Ba6(Te2O6)(TeO3)2Br4 [C2/m, No. 12], temperature: 300 by r²SCAN+rVV10 → phonon thermal conductivity κ_ph in the direction where it is highest, from the Boltzmann equation with r2SCAN at room temperature 1.29 W/m·K, direction-averaged phonon thermal conductivity of the isotopically pure crystal at room temperature from the Boltzmann transport equation with r2SCAN 0.99 W/m·K, Γ_4ph/Γ_total of heat-carrying phonons at room temperature (r2SCAN, BTE) 14 %, cutoff MFP giving half of the total lattice thermal conductivity at room temperature by the BTE with the r2SCAN meta-GGA 13.7 nm
Be2ThSe4 [Cccm, No. 66], temperature: 300, grain: 50 by DFT (r2SCAN) → phonon thermal conductivity κ_ph in the direction where it is highest, from the Boltzmann equation with r2SCAN at room temperature 5.00 W/m·K, worst-direction phonon thermal conductivity k_ph at room temperature (Boltzmann transport, r2SCAN) 4.10 W/m·K, κ_ph anisotropy ratio (max/min, 300 K, r2SCAN-BTE) 1.22, direction-averaged phonon thermal conductivity of the isotopically pure crystal at room temperature from the Boltzmann transport equation with r2SCAN 4.54 W/m·K, average phonon linewidth-to-frequency ratio at room temperature from the Boltzmann transport equation with r2SCAN 1.0 %, ratio of coherence conductivity κ_c to total lattice thermal conductivity κ_L at room temperature (BTE with the r2SCAN functional) 3 %
LuSCl [Pbcn], temperature: 300 by r²SCAN+D4 → phonon thermal conductivity κ_ph in the direction where it is highest, from the Boltzmann equation with r2SCAN at room temperature 8.01 W/m·K, direction-averaged phonon thermal conductivity of the isotopically pure crystal at room temperature from the Boltzmann transport equation with r2SCAN 5.32 W/m·K, Γ_4ph/Γ_total of heat-carrying phonons at room temperature (r2SCAN, BTE) 14 %, cutoff MFP giving half of the total lattice thermal conductivity at room temperature by the BTE with the r2SCAN meta-GGA 64.6 nm
Ho3BiO3 [C2/m, No. 12], temperature: 300 by DFT (r2SCAN) → phonon thermal conductivity κ_ph in the direction where it is highest, from the Boltzmann equation with r2SCAN at room temperature 2.65 W/m·K, direction-averaged phonon thermal conductivity of the isotopically pure crystal at room temperature from the Boltzmann transport equation with r2SCAN 1.99 W/m·K, Γ_4ph/Γ_total of heat-carrying phonons at room temperature (r2SCAN, BTE) 15 %, cutoff MFP giving half of the total lattice thermal conductivity at room temperature by the BTE with the r2SCAN meta-GGA 21.9 nm, κ_ph,a (300 K, r2SCAN BTE) 1.80 W/m·K, κ_lat,b (300 K, BTE, r2SCAN) 2.65 W/m·K
ordered CuGa0.5Al0.5S2 [I-4, No. 82], temperature: 300 by DFT (r2SCAN) → phonon thermal conductivity κ_ph in the direction where it is highest, from the Boltzmann equation with r2SCAN at room temperature 8.41 W/m·K, direction-averaged phonon thermal conductivity of the isotopically pure crystal at room temperature from the Boltzmann transport equation with r2SCAN 8.31 W/m·K, Γ_4ph/Γ_total of heat-carrying phonons at room temperature (r2SCAN, BTE) 13 %, cutoff MFP giving half of the total lattice thermal conductivity at room temperature by the BTE with the r2SCAN meta-GGA 297.4 nm
potassium sodalite (K4Al3Si3O12Cl), temperature: 300 by DFT (r2SCAN) → phonon thermal conductivity κ_ph in the direction where it is highest, from the Boltzmann equation with r2SCAN at room temperature 2.33 W/m·K, direction-averaged phonon thermal conductivity of the isotopically pure crystal at room temperature from the Boltzmann transport equation with r2SCAN 2.34 W/m·K, Γ_4ph/Γ_total of heat-carrying phonons at room temperature (r2SCAN, BTE) 9 %, cutoff MFP giving half of the total lattice thermal conductivity at room temperature by the BTE with the r2SCAN meta-GGA 26.4 nm
Mg2Pt3O8 [R-3m, No. 166] by DFT (r2SCAN) → phonon thermal conductivity κ_ph in the direction where it is highest, from the Boltzmann equation with r2SCAN at room temperature 26.20 W/m·K, cutoff MFP giving half of the total lattice thermal conductivity at room temperature by the BTE with the r2SCAN meta-GGA 77.5 nm, direction-averaged phonon thermal conductivity of the isotopically pure crystal at room temperature from the Boltzmann transport equation with r2SCAN 21.53 W/m·K, Γ_4ph/Γ_total of heat-carrying phonons at room temperature (r2SCAN, BTE) 7 %
Pb3SnSiS7 [P63, No. 173], temperature: 300 by r²SCAN+rVV10 → phonon thermal conductivity κ_ph in the direction where it is highest, from the Boltzmann equation with r2SCAN at room temperature 0.97 W/m·K, direction-averaged phonon thermal conductivity of the isotopically pure crystal at room temperature from the Boltzmann transport equation with r2SCAN 0.64 W/m·K, Γ_4ph/Γ_total of heat-carrying phonons at room temperature (r2SCAN, BTE) 18 %, cutoff MFP giving half of the total lattice thermal conductivity at room temperature by the BTE with the r2SCAN meta-GGA 4.7 nm, κ_ph,a (300 K, r2SCAN BTE) 0.46 W/m·K, κ_lat,b (300 K, BTE, r2SCAN) 0.46 W/m·K
SnTaN3 [Cc, No. 9], temperature: 300, grain: 50 by DFT (r2SCAN) → phonon thermal conductivity κ_ph in the direction where it is highest, from the Boltzmann equation with r2SCAN at room temperature 12.84 W/m·K, worst-direction phonon thermal conductivity k_ph at room temperature (Boltzmann transport, r2SCAN) 8.29 W/m·K, κ_ph anisotropy ratio (max/min, 300 K, r2SCAN-BTE) 1.55, direction-averaged phonon thermal conductivity of the isotopically pure crystal at room temperature from the Boltzmann transport equation with r2SCAN 10.51 W/m·K, average phonon linewidth-to-frequency ratio at room temperature from the Boltzmann transport equation with r2SCAN 1.5 %, ratio of coherence conductivity κ_c to total lattice thermal conductivity κ_L at room temperature (BTE with the r2SCAN functional) 1 %
CaNb2O4 [Pbcm, No. 57], temperature: 300 by DFT (r2SCAN) → phonon thermal conductivity κ_ph in the direction where it is highest, from the Boltzmann equation with r2SCAN at room temperature 22.34 W/m·K, direction-averaged phonon thermal conductivity of the isotopically pure crystal at room temperature from the Boltzmann transport equation with r2SCAN 16.46 W/m·K, Γ_4ph/Γ_total of heat-carrying phonons at room temperature (r2SCAN, BTE) 4 %, cutoff MFP giving half of the total lattice thermal conductivity at room temperature by the BTE with the r2SCAN meta-GGA 38.0 nm
KTa(BO3)2 [R-3, No. 148], temperature: 300 by DFT (r2SCAN) → phonon thermal conductivity κ_ph in the direction where it is highest, from the Boltzmann equation with r2SCAN at room temperature 4.28 W/m·K, smallest principal value of the lattice thermal conductivity tensor at room temperature calculated with the r²SCAN functional 1.02 W/m·K, lattice thermal conductivity anisotropy κ_max/κ_min at room temperature (r2SCAN) 4.2, direction-averaged phonon thermal conductivity of the isotopically pure crystal at room temperature from the Boltzmann transport equation with r2SCAN 3.23 W/m·K, mean fractional phonon linewidth ⟨Γ/ω⟩ at room temperature from r²SCAN 3.2 %, ratio of coherence conductivity κ_c to total lattice thermal conductivity κ_L at room temperature (BTE with the r2SCAN functional) 8 %
CsBi5Te8 [C2/m, No. 12], temperature: 300 by r²SCAN+rVV10 → phonon thermal conductivity κ_ph in the direction where it is highest, from the Boltzmann equation with r2SCAN at room temperature 0.72 W/m·K, worst-direction phonon thermal conductivity k_ph at room temperature (Boltzmann transport, r2SCAN) 0.30 W/m·K, κ_ph anisotropy ratio (max/min, 300 K, r2SCAN-BTE) 2.43, direction-averaged phonon thermal conductivity of the isotopically pure crystal at room temperature from the Boltzmann transport equation with r2SCAN 0.49 W/m·K, mode-averaged phonon linewidth normalized by frequency at room temperature in r2SCAN with van der Waals corrections 5.0 %, relative coherence contribution to the lattice thermal conductivity at room temperature (dispersion-corrected r2SCAN) 29 %